Calculated properties

Compound & Case & Functional & Length of the newly formed Ge–H bond in the product [Å] \\
\hline
H-terminated Ge(111) (one H per surface Ge atom) & etch step (*Ge)GeH3 + HF(g) + H2O(g) → *GeH + GeH3F(g) + H2O(g) (HF breaking the last Ge-Ge back bond, with H2O as the proton's relay), cell area 1.25 nm² & r2SCAN+rVV10 & 1.54 \\